{"compound": "a-InGaZnO (In:Ga:Zn = 2:3:1)", "system": "Ga atom (bonded to 5 O; to 4 O without the defect; 3.73 Å from the defect) at an O vacancy with one H 2.9 Å away (charge -1; as H on metal; the missing O was bonded to 2 In and 2 Ga; the metals nearest to the vacant site are Zn at 0.9 Å, In at 2.2 Å, In at 2.4 Å, Ga at 2.6 Å and Zn at 3.4 Å)", "method": "DFT (r2SCAN)", "remark": "such values missed their lab check; a learned potential made the glass; metals trap two of the electrons, and in HSE06 such forms are almost never as stable as charge +1", "quadrupole interaction constant C_Q of the ⁷¹Ga nucleus [MHz]": 17.1, "η (EFG)": 0.51}
{"compound": "amorphous oxide of In and Ga in the atomic ratio 2:1", "system": "Ga atom (bonded to 5 O; 3.93 Å from the defect) at an O vacancy (charge 0; the missing O was bonded to 4 In; nearest metals In at 1.8 Å, In at 2.1 Å, In at 2.3 Å, In at 2.7 Å and Ga at 3.7 Å)", "method": "HSE06 on r2SCAN geometries", "remark": "such values missed their lab check; a learned potential made the glass; the sign means little, as η is near 1", "quadrupole interaction constant C_Q of the ⁷¹Ga nucleus [MHz]": 12.5}
{"compound": "amorphous oxide of Ga and Zn in the atomic ratio 2:1", "system": "Ga atom (bonded to 5 O; 3.59 Å from the defect) at an O vacancy holding one H (charge -1; as H on metal; the missing O was bonded to 2 Ga and 1 Zn; nearest metals Ga at 1.6 Å, Zn at 1.8 Å, Ga at 3.1 Å, Zn at 3.4 Å and Ga at 3.5 Å)", "method": "HSE06 on r2SCAN geometries", "remark": "such values missed their lab check; a learned potential made the glass; metals trap two of the electrons", "quadrupole interaction constant C_Q of the ⁷¹Ga nucleus [MHz]": 13.0}
{"compound": "amorphous oxide of In and Ga in the atomic ratio 1:2", "system": "Ga atom (bonded to 4 O at 1.77 to 1.97 Å), sample 6, generated by quenching, no defect introduced", "method": "HSE06 on r2SCAN geometries", "remark": "such values missed their lab check; a learned potential made the glass", "quadrupole interaction constant C_Q of the ⁷¹Ga nucleus [MHz]": -29.1}